DFT results

Experimentally, SiC (6H, P63mc) has a defect level below the conduction band of 80 meV (for P, donor, hexagonal Si site) and a defect level below the conduction band of 0.085 eV (for P, donor, shallower of two levels). When P on Si's site in 3C-SiC in F-43m is calculated with DD-RSH-CAM + a hydrogenic model with r2SCAN's band mass (remark: this method missed its lab check), the trap level Et − Ev (+/0) is 2.40 eV and the trap depth Ec − Et (+/0) is 0.04 eV. When Ni on Ga's site in α-Ga2O3 in R-3c is calculated with r2SCAN with HSE06 band edges (remark: less sure for a partly filled d or f shell; the host's gap may be too narrow; this method missed its lab check), the trap level Et − Ev (+/0) is 1.97 eV, the trap depth Ec − Et (+/0) is 2.67 eV, the trap level Et − Ev (0/−) is 2.32 eV and the trap depth Ec − Et (0/−) is 2.32 eV. We ran DD-RSH-CAM on Fe on W's site in 2H-WS2 in P63/mmc (remark: less sure for a partly filled d or f shell; this method missed its lab check) and found that its trap level Et − Ev (0/−) is 0.46 eV, its trap depth Ec − Et (0/−) is 1.16 eV, its trap level Et − Ev (−/2−) is 1.07 eV and its trap depth Ec − Et (−/2−) is 0.54 eV. When a Fe_Si center in silicon-I is calculated with HSE06 (remark: less sure for a partly filled d or f shell; this method missed its lab check), the trap level Et − Ev (0/−) is 0.74 eV and the trap depth Ec − Et (0/−) is 0.40 eV. When an As_Mg center in B1 magnesium oxide is calculated with DD-RSH-CAM (remark: a charge may not be stable; the host's gap may be too wide), the trap level Et − Ev (0/−) is 6.90 eV, the trap depth Ec − Et (0/−) is 1.63 eV, the trap level Et − Ev (−/2−) is 6.99 eV, the trap depth Ec − Et (−/2−) is 1.53 eV, the trap level Et − Ev (2−/3−) is 7.14 eV and the trap depth Ec − Et (2−/3−) is 1.39 eV. We ran HSE06 on interstitial Ag in 2H-MoS2 in P63/mmc (remark: a lower state may be missing; a less sure level; may be too deep; less sure for a partly filled d or f shell; this method missed its lab check) and found that its trap level Et − Ev (+/0) is 1.30 eV and its trap depth Ec − Et (+/0) is 0.15 eV. We ran HSE06 on a Ge_Zn center in cubic zinc sulfide (in its lowest form at each charge) (remark: not checked against measurements) and found that its trap level Et − Ev (+/0) is 1.65 eV, its dε(+1/0)/dP, referenced to the VBM is 26 meV/GPa and its linear pressure coefficient of E_CBM − ε(+1/0) is 37 meV/GPa. When substitutional N on the O site in amorphous In-Ga-O (In:Ga = 1:5) (at an O site originally bonded to Ga at 1.87 Å, Ga at 1.94 Å, In at 2.16 Å) is calculated with r2SCAN (remark: a learned potential made the glass; not checked against measurements, and a related check on crystals missed; one site in one model; includes a lasting rearrangement of the glass), the trap level Et − Ev (+/−) is 0.78 eV. We ran r2SCAN+rVV10 on a freestanding 2H-phase WSe2 monolayer with one W atom replaced by Nb under 2% in-plane biaxial tension (remark: depends on the cell's size; such values missed their lab check) and found that its trap level Et − Ev (+/0) is -0.25 eV, its trap depth Ec − Et (+/0) is 1.71 eV and its ε(+1/0) vs. vacuum is -5.69 eV. We ran DD-r2SCAN on interstitial Rh in α-Al2O3 in R-3c (net spin 2 μB at charge +1 and 1 μB at charge 0) and found that its trap level Et − Ev (+/0) is 6.96 eV and its trap depth Ec − Et (+/0) is 3.19 eV. When Hf adatom on freestanding monolayer 1T-HfSe2 is calculated with dielectric-dependent range-separated hybrid r2SCAN (remark: a charge is only barely stable; such values missed their lab check), the trap level Et − Ev (2+/+) is 0.99 eV, the trap depth Ec − Et (2+/+) is 1.06 eV, the ε(+2/+1) vs. vacuum is -5.50 eV, the trap level Et − Ev (+/0) is 1.07 eV, the trap depth Ec − Et (+/0) is 0.98 eV and the ε(+1/0) vs. vacuum is -5.42 eV. When a Ti_i center in tetragonal tin monoxide is calculated with r2SCAN+rVV10 with HSE06 band edges (remark: an unsure finite-size correction; a lower state may be missing; less sure for a partly filled d or f shell; a charge may not be stable; this method missed its lab check), the trap level Et − Ev (2+/+) is 0.14 eV and the trap depth Ec − Et (2+/+) is 0.13 eV. When a Fe_Ti center in tetragonal perovskite barium titanate is calculated with r2SCAN with HSE06 band edges (remark: the perfect host is probably unstable at 0 K; less sure for a partly filled d or f shell; a charge may not be stable; the host's gap is unsure; this method missed its lab check), the trap level Et − Ev (+/0) is 1.13 eV, the trap depth Ec − Et (+/0) is 2.17 eV, the trap level Et − Ev (0/−) is 1.16 eV and the trap depth Ec − Et (0/−) is 2.15 eV. We ran HSE06 on r2SCAN geometries on In interstitial in amorphous SiOCN with an H content of 11% (mean over cells' lowest sites) (remark: not checked against measurements; the glass is a bond-switching model; charge or spin leaves the guest in some cells; inside a band) and found that its trap level Et − Ev (3+/2+) is -0.26 eV. We ran DD-r2SCAN on a Ta_Hf center in ferroelectric orthorhombic hafnium oxide (net spin 0 μB at charge -3 and 1 μB at charge -4) and found that its trap level Et − Ev (3−/4−) is 5.95 eV and its trap depth Ec − Et (3−/4−) is 0.93 eV. When an Au_Si center in beta-silicon nitride (net spin 0 μB at charge -1 and 1 μB at charge -2, in a metastable form at charge -2) is calculated with HSE06 (remark: the spin is unsure), the trap level Et − Ev (−/2−) is 2.46 eV and the trap depth Ec − Et (−/2−) is 3.31 eV. We ran r2SCAN+rVV10 with HSE06 band edges on a Rh_In center in zinc-blende indium arsenide in No. 216 (remark: spin-orbit coupling matters here, and is left out; less sure for a partly filled d or f shell; a lower state may be missing; this method missed its lab check) and found that its trap level Et − Ev (+/0) is 0.39 eV and its trap depth Ec − Et (+/0) is 0.04 eV. When Ge_Sn in free-standing puckered monolayer SnS is calculated with r2SCAN+rVV10 + spin-orbit coupling (remark: an unsure charge correction; such values missed their lab check), the trap level Et − Ev (2+/0) is -0.25 eV, the trap depth Ec − Et (2+/0) is 2.04 eV and the ε(+2/0) vs. vacuum is -5.21 eV. We ran HSE06 on Si on an outer site of N in free-standing monolayer WSi2N4 (remark: a shallow level, mostly set by the cell's size; depends on the cell's size; such values missed their lab check) and found that its trap level Et − Ev (0/−) is 0.45 eV, its trap depth Ec − Et (0/−) is 2.19 eV and its ε(0/-1) vs. vacuum is -5.04 eV. We ran r2SCAN+rVV10 with HSE06 band edges on a C_As center in α-arsenic telluride in No. 12 (on the 4i site with 3 Te neighbours at a mean 2.67 Å) (remark: a lower state may be missing; spin-orbit coupling matters here, and is left out; this method missed its lab check) and found that its trap level Et − Ev (+/0) is 0.46 eV and its trap depth Ec − Et (+/0) is 0.30 eV. We ran HISS on the Vac_Al-Y_Al complex in w-aluminum nitride (net spin 2 μB at charge -1 and 1 μB at charge -2, in a metastable form at charge -2) (remark: this method missed its lab check) and found that its trap level Et − Ev (−/2−) is 2.90 eV and its trap depth Ec − Et (−/2−) is 3.71 eV. We ran HSE06 on an As_Zr center in tetragonal zirconia (remark: the host's gap may be too narrow; this method missed its lab check) and found that its trap level Et − Ev (+/−) is 3.42 eV and its trap depth Ec − Et (+/−) is 2.32 eV. When the Zr_Mo-V_Te defect pair in a free-standing 2H-MoTe2 monolayer is calculated with HSE06 (remark: such values missed their lab check), the trap level Et − Ev (−/2−) is 1.26 eV, the trap depth Ec − Et (−/2−) is 0.31 eV and the ε(-1/-2) vs. vacuum is -3.96 eV. We ran DD-r2SCAN on the H_i-Cl_O complex in cuprous oxide in No. 224 (in its lowest form at each charge) (remark: not checked against measurements) and found that its trap level Et − Ev (0/−) is 1.49 eV, its dε(0/-1)/dP, referenced to the VBM is -63 meV/GPa and its linear pressure coefficient of E_CBM − ε(0/-1) is 84 meV/GPa. We ran DD-RSH-CAM on a Pb_Ga center in CuAu-ordered GaAlAs2 (an ordered alloy) (remark: spin-orbit coupling matters here, and is left out; this method missed its lab check) and found that its trap level Et − Ev (+/0) is 1.45 eV, its trap depth Ec − Et (+/0) is 0.58 eV, its trap level Et − Ev (0/−) is 1.74 eV and its trap depth Ec − Et (0/−) is 0.29 eV. We ran HSE06 on an As_F center in α-calcium fluoride (remark: the host's gap may be too narrow) and found that its trap level Et − Ev (4+/3+) is 3.56 eV, its trap depth Ec − Et (4+/3+) is 5.89 eV, its trap level Et − Ev (3+/2+) is 3.82 eV, its trap depth Ec − Et (3+/2+) is 5.62 eV, its trap level Et − Ev (0/−) is 6.20 eV and its trap depth Ec − Et (0/−) is 3.25 eV. When a vacancy of S in free-standing monolayer MoSSe (Janus 2H) is calculated with r2SCAN+rVV10 (remark: such values missed their lab check), the trap level Et − Ev (+/0) is -0.13 eV, the trap depth Ec − Et (+/0) is 1.80 eV, the ε(+1/0) vs. vacuum is -6.01 eV, the trap level Et − Ev (0/−) is 1.51 eV, the trap depth Ec − Et (0/−) is 0.16 eV and the ε(0/-1) vs. vacuum is -4.37 eV. We ran DD-RSH-CAM on interstitial P in HfSiO4 in I41/amd (remark: a lower state may be missing; the carriers may be the host's own; a charge may not be stable; this method missed its lab check) and found that its trap level Et − Ev (3−/5−) is 8.30 eV and its trap depth Ec − Et (3−/5−) is 0.56 eV. We ran HSE06 on a Rh_Ga center in indium gallium zinc oxide in No. 160 (remark: less sure for a partly filled d or f shell; a charge may not be stable; the host's gap may be too narrow) and found that its trap level Et − Ev (2+/+) is 0.15 eV and its trap depth Ec − Et (2+/+) is 2.88 eV. We ran HSE06 on an In_Zn center in zinc-blende ZnTe (remark: spin-orbit coupling matters here, and is left out; this method missed its lab check) and found that its trap level Et − Ev (+/−) is 1.96 eV and its trap depth Ec − Et (+/−) is 0.37 eV. We ran r2SCAN+rVV10 + spin-orbit coupling on Na adatom on free-standing monolayer InSe (remark: depends on the cell's size; such values missed their lab check) and found that its trap level Et − Ev (0/−) is 2.51 eV, its trap depth Ec − Et (0/−) is -0.47 eV and its ε(0/-1) vs. vacuum is -3.73 eV. Experimentally, ZnO (P63mc) has a defect level above the valence band of 1.45 eV (single crystal, for N, deep acceptor, N on O site, charge transition level, excitation photoluminescence) and a defect level above the valence band of 180 meV (for N, acceptor, photoluminescence). When a N_O center in B4 zinc oxide is calculated with DD-RSH-CAM (remark: the host's gap may be too wide; this method missed its lab check), the trap level Et − Ev (+/0) is 1.56 eV, the trap depth Ec − Et (+/0) is 2.38 eV, the trap level Et − Ev (0/−) is 2.52 eV and the trap depth Ec − Et (0/−) is 1.42 eV.